First-principles data

When Pd adatom on freestanding h-BN (monolayer) with a Stone-Wales bond-rotation defect (at the transition state for passing through) is calculated with r²SCAN+rVV10 (remark: the atom heals the defect), the atom height above the monolayer mid-plane is -2.14 Å, the q_Bader(Pd) is 0.05 e, the μ_Pd (Hirshfeld) is 0.00 μ_B, the net magnetic moment (spin) is 0 μ_B, the shortest Pd-N distance is 2.11 Å and the shortest Pd-B distance is 2.45 Å.

When the Au_Ga defect in monoclinic Ga₂O₃ (in its lowest form at each charge) is calculated with DFT-r2SCAN (remark: the supercell may bias an open shell's anisotropy; not checked against measurements), the lowest principal value of the force dipole tensor at defect charge q = +1, Fermi level at the top of the valence band (positive when it dilates the crystal) is 3.9 eV, the elastic dipole tensor, middle principal component, q = +1, E_F at VBM, positive if the defect expands the lattice is 6.2 eV and the highest elastic dipole principal value for the defect with charge +1, Fermi level at the top of the valence band (expansion positive) is 12.3 eV.